1. tantalum mononitride (TaN) [P-62m], vacancy-mediated migration of Rh, Ta sublattice, paired with V_Ta, rich limits at the elemental references or the onset of spontaneous vacancy formation, other compounds not considered: optB86b-vdW on r2SCAN geometries (remark: the same calculation in r2SCAN missed its lab check; may not be converged with the cell's size; diffusion in real samples may be far faster) Ea for diffusion, equilibrium cv, Ta-rich 6.36 eV, Ea for diffusion, equilibrium cv, N-rich 3.68 eV
2. Ru2Al3 [I4/mmm], vacancy-mediated migration of Re, Al sublattice, paired with V_Al, rich limits at the elemental references or the onset of spontaneous vacancy formation, other compounds not considered: optB86b-vdW on r2SCAN geometries (remark: the same calculation in r2SCAN missed its lab check; diffusion in real samples may be far faster) Ea for diffusion, equilibrium cv, Ru-rich 2.56 eV, Ea for diffusion, equilibrium cv, Al-rich 3.67 eV
3. trimolybdenum silicide (Mo3Si) [Pm-3n], vacancy-mediated migration of Be, Mo sublattice, paired with V_Mo, rich limits at the elemental references or the onset of spontaneous vacancy formation, other compounds not considered: PBEsol on r2SCAN geometries (remark: the same calculation in r2SCAN missed its lab check; an upper bound; diffusion in real samples may be far faster) Ea for diffusion, equilibrium cv, Mo-rich 3.77 eV, Ea for diffusion, equilibrium cv, Si-rich 3.28 eV
4. titanium (Ti) [P6_3/mmc], vacancy-mediated migration of Ir, replacing titanium, with a titanium-site vacancy as its partner: PBEsol on r2SCAN geometries (remark: the same calculation in r2SCAN missed its lab check on differences between solutes; a lower path may be missing) activation energy for diffusion including vacancy formation, thermal equilibrium vacancies 2.85 eV, diffusion activation energy at constant vacancy concentration 0.64 eV
5. molybdenum phosphide (MoP) [P-6m2], vacancy-mediated migration of Ti, Mo sublattice, paired with V_Mo, rich limits at the elemental references or the onset of spontaneous vacancy formation, other compounds not considered: RPBE on r2SCAN geometries (remark: the same calculation in r2SCAN missed its lab check; a structure wasn't relaxed in its final electronic state; a saddle isn't fully relaxed; diffusion in real samples may be far faster) Ea for diffusion, equilibrium cv, Mo-rich 5.90 eV, Ea for diffusion, equilibrium cv, P-rich 4.64 eV
6. niobium disilicide (NbSi2) [P6_222], vacancy-mediated migration of Na, Si sublattice, paired with V_Si, rich limits at the elemental references or the onset of spontaneous vacancy formation, other compounds not considered: RPBE on r2SCAN geometries (remark: the same calculation in r2SCAN missed its lab check; diffusion in real samples may be far faster) Ea for diffusion, equilibrium cv, Nb-rich 2.21 eV, Ea for diffusion, equilibrium cv, Si-rich 3.00 eV
7. RhAl [Pm-3m], Sb migration by the vacancy mechanism, on Al's site, paired with a vacancy of Al, rich limits set by the pure elements or spontaneous vacancies, ignoring other compounds: RPBE on r2SCAN geometries (remark: the same calculation in r2SCAN missed its lab check; an upper bound; diffusion in real samples may be far faster) Ea for diffusion, equilibrium cv, Rh-rich 1.42 eV, Ea for diffusion, equilibrium cv, Al-rich 3.00 eV
8. zirconium monocarbide (ZrC) [Fm-3m], vacancy-mediated migration of Bi, Zr sublattice, paired with V_Zr, rich limits at the elemental references or the onset of spontaneous vacancy formation, other compounds not considered: PBEsol on r2SCAN geometries (remark: the same calculation in r2SCAN missed its lab check; an upper bound; a lower path may be missing; diffusion in real samples may be far faster) Ea for diffusion, equilibrium cv, Zr-rich 9.88 eV, Ea for diffusion, equilibrium cv, C-rich 8.91 eV